First-principles data

lanthanum copper oxide (LaCu2O4) (I41/a), neutral vacant Cu site (VCu), 28-atom simulation cell; DFT-PBEsol; density of states within about 0.4 eV of the Fermi level 0.305 states/eV per atom; spin polarisation near the Fermi level 9.91 %; net spin moment of the cell 0.886 μB; largest spin moment on one atom 0.219 μB
Mg3Tl2Ga3 intermetallic (C2/m); DFT-r2SCAN; density of states within about 0.4 eV of the Fermi level 0.344 states/eV per atom